| compound | system | theory | remark | result |
|---|---|---|---|---|
| α-cristobalite SiO₂(101) slab with single (Q3) silanols at a coverage of 4.9 nm⁻² | O atom (in C12H29O4Zr; bonded to C and Zr; one of 3 alike) of reacted Zr(OiPr)4 (turned into C12H29O4Zr (with H from the slab, on O)), areal coverage of 0.61 per square nanometer | PBEsol ΔSCF on r²SCAN+rVV10 geometries | not checked against measurements; other products may be lower | core-level O 1s binding-energy shift (relative to O bonded to C and Zr in gaseous Zr(OiPr)4) -0.49 eV |
| film of SiO₂ on (110) Si₀.₇₅Ge₀.₂₅ fully strained to Si | O atom (bonded to 2 Si at 1.61 to 1.65 Å with an angle of 138°; 3.3 Å from the defect's centre; 0.4 Å into the amorphous SiO2 from the interface) at a Si dangling bond (backed by three Si, a centre of the Pb family) (charge 0; spin moment 1 μB; 1.0 Å into the Si0.75Ge0.25 from the interface) in a stack | r²SCAN ΔSCF on HSE06 geometries | atoms' shifts narrowly missed their lab check; one small model of the interface; the mean of any spin-split line | O 1s core-level shift relative to the same atom in the defect-free structure -0.01 eV |
| HfO₂(1̄11) (monoclinic, clean surface) | O atom (in C9H21O3Ti; bonded to C and Ti) of the adsorbed product of the step Ti(OiPr)4 → Ti(OiPr)3* + OiPr*, areal coverage of 0.76 per square nanometer | PBEsol ΔSCF on r²SCAN+rVV10 geometries | not checked against measurements; the product may have lower forms | ΔEB(O 1s) relative to O bonded to C and Ti in the free TTIP molecule 0.39 eV |
| amorphous InGaO_x (In/Ga = 1/5) | O atom (of a hydroxyl; neighbours Ga at 1.86 Å (which has 4 O), In at 2.11 Å (6 O); H at 0.986 Å; 0.99 Å from the defect) at interstitial H (charge -1; as a hydroxyl; nearest metals Ga at 2.2 Å, Ga at 2.4 Å, In at 2.7 Å, In at 3.0 Å and Ga at 3.2 Å) | LAK ΔSCF on r²SCAN geometries | a learned potential made the glass; metals trap two of the electrons, and in HSE06 such forms are almost never as stable as charge +1; includes a lasting rearrangement of the glass; without the cell's charged background, about 0.2 eV higher per unit of positive charge | O 1s BE shift vs. mean O BE of the defect-free film 0.76 eV |
| amorphous InZnO_x (In/Zn = 1/1) | O atom (neighbours Zn at 1.95 Å (which has 4 O), In at 2.09 Å (5 O), In at 2.16 Å (6 O), In at 2.23 Å (5 O); 2.56 Å from the defect) at an O vacancy holding one H (charge +1; as H on metal; the missing O was bonded to 3 In and 1 Zn; nearest metals Zn at 1.8 Å, In at 2.2 Å, In at 2.3 Å, In at 2.8 Å and In at 2.9 Å) | HSE06 ΔSCF on r²SCAN geometries | not checked against measurements; a learned potential made the glass; without the cell's charged background, about 0.2 eV higher per unit of positive charge | O 1s BE shift vs. mean O BE of the defect-free film 0.21 eV |
| amorphous In-Ga-Zn-O (In:Ga:Zn = 1:4:1) | O atom (of those within 4 Å) whose 1s level changes most at an O vacancy holding one H (charge +1) | HSE06 ΔSCF on r²SCAN geometries | not checked against measurements; a learned potential made the glass; without the cell's charged background, about 0.2 eV higher per unit of positive charge; some sites include a lasting rearrangement of the glass | O 1s BE shift vs. the defect-free film's O mean (average of 24 sites) 0.39 eV; Eb(O 1s, lowest of 24 sites) − Eb(O 1s, defect-free film mean) -0.54 eV; ΔBE(O 1s) relative to the O mean in the defect-free film (max of 24 sites) 1.08 eV; mean core-level binding-energy shift ΔEB of O 1s (3 sites bonded to 2 Ga and 1 Zn, zero at the O average of the defect-free film) -0.13 eV; mean O 1s core-level binding-energy shift over the 9 sites bonded to 3 Ga (relative to the O mean in the defect-free film) 0.58 eV |
| SiO₂/Al₀.₂₅Ga₀.₇₅N stack with interfaces on the polar Al₀.₂₅Ga₀.₇₅N faces | added O atom (bonded to 1 Al at 1.80 Å and 2 Ga at 1.90 to 1.92 Å; 1.1 Å into the Al0.25Ga0.75N from the interface at the N face (000-1) of Al0.25Ga0.75N) at an N dangling bond (backed by two Ga and one Al) with O in place of the N (charge 0; 1.1 Å into the Al0.25Ga0.75N from the interface at the N face (000-1) of Al0.25Ga0.75N) in a stack | HSE06 ΔSCF | atoms' shifts narrowly missed their lab check; one small model of the interface; includes this model's interface dipole | ΔBE(O 1s) vs. the interior mean of defect-free amorphous SiO₂ -0.19 eV |
| amorphous InZnO_x (In/Zn = 2/1) | O atom (of a hydroxyl; neighbours Zn at 2.05 Å (which has 4 O), In at 2.21 Å (5 O), In at 2.26 Å (4 O); H at 0.975 Å; 0.97 Å from the defect) at interstitial H (charge -1; as a hydroxyl; nearest metals Zn at 2.5 Å, Zn at 2.6 Å, Zn at 2.6 Å, In at 2.7 Å and In at 2.8 Å) | HSE06 ΔSCF on r²SCAN geometries | a learned potential made the glass; it may ionize in a larger cell; metals trap two of the electrons, and in HSE06 such forms are almost never as stable as charge +1; without the cell's charged background, about 0.2 eV higher per unit of positive charge | O 1s BE shift vs. mean O BE of the defect-free film 1.67 eV |